formula	symmetry	system	theory	remark	result
tantalum tungsten nitride (TaWN2)	Pmm2	-0.75% biaxial strain in the (001) plane	PBEsol	-	density of electronic states g(E) within roughly 0.4 eV on either side of the Fermi level 0.383 states/eV per atom
ZrHfSrBaO6	P2/m	-	LDA	-	hole conductivity effective mass (directional harmonic mean) 1.224 m0
Al2NP	P3m1	-	PBE	-	second-order elastic constant C44 53.22 GPa
niobium phosphide	Fm-3m	-	PBEsol	-	density of electronic states g(E) within roughly 0.2 eV on either side of the Fermi level 0.729 states/eV per atom; G_Hill 88.50 GPa; VRH Young's modulus 229.1 GPa; relative energy vs. the I41md polymorph 413.6 meV/atom; νH 0.294; isotropic aggregate VP 6.832 km s⁻¹
intermetallic TiMoCo4	F-43m	-	MACE-MPA-0 (machine-learned potential)	-	isotropic aggregate VP 5.471 km s⁻¹; aggregate shear-wave velocity VS 2.677 km s⁻¹; Debye temperature from elastic constants 388.3 K
manganese zirconium titanium oxide (Mn2ZrTiO6)	R3	-	mBJ	not the ground state	magnetic moment 1.00 μB per atom
tin niobium germanide (SnNbGe2)	Pmm2	-	PBEsol	-	volume per atom 23.9 Å3/atom
titanium vanadium oxide (TiVO4)	I-4m2	-2% biaxial strain in the (110) plane	PBEsol	-	density of electronic states g(E) within roughly 0.2 eV on either side of the Fermi level 0.496 states/eV per atom; spin polarisation of the electronic states near the Fermi level 86.54 %; max. atomic spin moment ms 0.682 μB; ΔE vs. the undeformed cell 5.729 meV/atom; mean biaxial stress (tension positive) -4.282 GPa